DFT results

amorphous Al2O3 on amorphous InGaZnO4, Zn atom (bonded to 3 O at 1.84 to 1.99 Å; 4.0 Å from the defect's centre; 0.4 Å into the amorphous InGaZnO4 from the interface) at N on O's site with added H (charge +5; spin moment 1 μB; 3.7 Å into the amorphous InGaZnO4 from the interface) in a stack by HSE06 ΔSCF (remark: atoms' shifts narrowly missed their lab check; one small model of the interface; the mean of any spin-split line; includes a wider rearrangement of the stack; an unsure alignment; atoms move off their sites) -> core-level Zn 2p binding-energy shift (relative to the mean line inside the amorphous InGaZnO4 without the defect) 1.76 eV
amorphous In-Zn oxide (In:Zn = 1:5), Zn atom (neighbours O at 1.87, 1.92, 2.11 and 2.17 Å; nearest metal Zn at 3.07 Å; 2.75 Å from the defect) at interstitial H (charge +1; as a hydroxyl; nearest metals Zn at 2.3 Å, Zn at 2.4 Å, Zn at 2.8 Å, Zn at 2.8 Å and Zn at 2.8 Å) by r²SCAN ΔSCF (remark: not checked against measurements; a learned potential made the glass; without the cell's charged background, about 0.2 eV higher per unit of positive charge) -> core-level Zn 2p binding-energy shift (relative to its element's mean in the defect-free film) 0.47 eV
amorphous In-Ga-Zn oxide (In:Ga:Zn = 2:1:3), Zn atom (with a share of the trapped electrons; neighbours O at 2.00, 2.06 and 2.16 Å; nearest metal Ga at 2.45 Å; 2.4 Å from the defect) at an O vacancy holding one H (charge -1; as H on metal; the missing O was bonded to 2 In and 2 Zn; nearest metals In at 2.2 Å, In at 2.3 Å, Zn at 2.4 Å, Ga at 2.9 Å and Zn at 3.0 Å) by LAK ΔSCF on r²SCAN geometries (remark: not checked against measurements; a learned potential made the glass; it may ionize in a larger cell; metals trap two of the electrons, and in HSE06 such forms are almost never as stable as charge +1; without the cell's charged background, about 0.2 eV higher per unit of positive charge) -> core-level Zn 2p binding-energy shift (relative to its element's mean in the defect-free film) -0.01 eV
amorphous Ga-Zn mixed oxide with a molar Ga-to-Zn ratio of 2:1, Zn atom (neighbours O at 1.95, 1.97, 2.06 and 2.12 Å; nearest metal Ga at 2.84 Å; 3.94 Å from the defect) at an O vacancy (charge +2; the missing O was bonded to 3 Ga; nearest metals Ga at 2.5 Å, Ga at 3.3 Å, Zn at 3.3 Å, Zn at 3.4 Å and Ga at 3.5 Å) by LAK ΔSCF on r²SCAN geometries (remark: not checked against measurements; a learned potential made the glass; includes a lasting rearrangement of the glass; without the cell's charged background, about 0.2 eV higher per unit of positive charge) -> core-level Zn 2p binding-energy shift (relative to its element's mean in the defect-free film) 0.63 eV
amorphous In-Zn mixed oxide with a molar In-to-Zn ratio of 2:1, Zn atom (neighbours O at 1.97, 1.98 and 2.01 Å; H at 1.78 Å; nearest metal Zn at 3.00 Å; 1.78 Å from the defect) at an O vacancy with one H 2.7 Å away (charge -1; as H on metal; the missing O was bonded to 3 In and 1 Zn; the metals nearest to the vacant site are In at 1.5 Å, In at 2.1 Å, Zn at 2.2 Å, In at 2.4 Å and In at 3.7 Å) by r²SCAN ΔSCF (remark: not checked against measurements; a learned potential made the glass; it may ionize in a larger cell; metals trap two of the electrons, and in HSE06 such forms are almost never as stable as charge +1; without the cell's charged background, about 0.2 eV higher per unit of positive charge) -> core-level Zn 2p binding-energy shift (relative to its element's mean in the defect-free film) 0.25 eV
amorphous In-Ga-Zn oxide (In:Ga:Zn = 1:3:2), Zn atom (neighbours O at 1.97, 1.98 and 1.99 Å; H at 1.68 Å; nearest metal Ga at 2.89 Å; 1.68 Å from the defect) at interstitial H (charge -1; as H on metal; nearest metals Zn at 1.7 Å, Zn at 1.7 Å, Ga at 2.6 Å, Ga at 3.0 Å and Zn at 3.6 Å) by r²SCAN ΔSCF (remark: not checked against measurements; a learned potential made the glass; usually not the lowest form at this charge; without the cell's charged background, about 0.2 eV higher per unit of positive charge) -> core-level Zn 2p binding-energy shift (relative to its element's mean in the defect-free film) 0.04 eV
amorphous Ga-Zn mixed oxide with a molar Ga-to-Zn ratio of 1:5, Zn atom (with a share of the trapped electrons; neighbours O at 1.95, 2.10 and 2.12 Å; nearest metal Zn at 2.51 Å; 2.79 Å from the defect) at interstitial H (charge -1; as a hydroxyl; nearest metals Zn at 2.4 Å, Zn at 2.4 Å, Zn at 2.5 Å, Ga at 2.6 Å and Zn at 2.8 Å) by r²SCAN ΔSCF (remark: not checked against measurements; a learned potential made the glass; metals trap two of the electrons, and in HSE06 such forms are almost never as stable as charge +1; without the cell's charged background, about 0.2 eV higher per unit of positive charge) -> core-level Zn 2p binding-energy shift (relative to its element's mean in the defect-free film) 0.01 eV
amorphous indium gallium zinc oxide with an atomic ratio of In:Ga:Zn = 3:2:1, Zn atom (neighbours O at 1.85, 1.92 and 1.94 Å; nearest metal Ga at 2.90 Å; 2.46 Å from the defect) at an O vacancy (charge +2; the missing O was bonded to 3 In and 1 Zn; nearest metals In at 2.3 Å, In at 2.3 Å, Zn at 2.5 Å, In at 2.5 Å and Ga at 3.4 Å) by LAK ΔSCF on r²SCAN geometries (remark: not checked against measurements; a learned potential made the glass; includes a lasting rearrangement of the glass; without the cell's charged background, about 0.2 eV higher per unit of positive charge) -> core-level Zn 2p binding-energy shift (relative to its element's mean in the defect-free film) 0.63 eV
non-crystalline InGaZnO4 formed by cooling at 3 kelvin per picosecond, Zn atom (with a share of the trapped electrons; neighbours O at 1.94, 2.08 and 2.32 Å; H at 1.75 Å; nearest metal Ga at 2.53 Å; 1.33 Å from the defect) at an O vacancy holding one H (charge -1; as H on metal; the missing O was bonded to 1 In, 1 Ga and 2 Zn; nearest metals Zn at 1.3 Å, Ga at 1.9 Å, Zn at 1.9 Å, In at 2.6 Å and Ga at 3.2 Å) by HSE06 ΔSCF on r²SCAN geometries (remark: not checked against measurements; a learned potential made the glass; it may ionize in a larger cell; metals trap two of the electrons, and in HSE06 such forms are almost never as stable as charge +1; without the cell's charged background, about 0.2 eV higher per unit of positive charge) -> core-level Zn 2p binding-energy shift (relative to its element's mean in the defect-free film) -0.10 eV